At the rev-vdW-DF2 level, the reaction chain-C6* → CCCCC* + C* on Al/Rh-terminated RhAl(110) (chain-C6: a chain of bare carbon atoms) (remark: this method missed its lab check) shows an activation barrier from the adsorbed reactant of 2.46 eV.
According to optB88-vdW//rev-vdW-DF2, cyclo[C(CH2CH3)CH2CH2CH2CH2]_ads → cyclo[C(CH2CH3)CH2CH2CH2CH]_ads + H_ads at the iridium (211) surface (remark: the same calculation in rev-vdW-DF2 missed its lab check) has an activation barrier from the adsorbed reactant of 0.06 eV.
According to rev-vdW-DF2, dissociation of adsorbed CHOH into COH* and H* on Si-terminated Mo3Si(110) (remark: this method missed its lab check) has an activation barrier from the adsorbed reactant of 0.78 eV.
At the r²SCAN+rVV10//rev-vdW-DF2 level, dissociation of adsorbed Al(CH3)2Cl2 into Al(CH3)2Cl* and Cl* on Al-terminated Al3Ta(110) (remark: the same calculation in rev-vdW-DF2 missed its lab check; an earlier saddle may be higher) shows an activation barrier from the adsorbed reactant of 0.64 eV.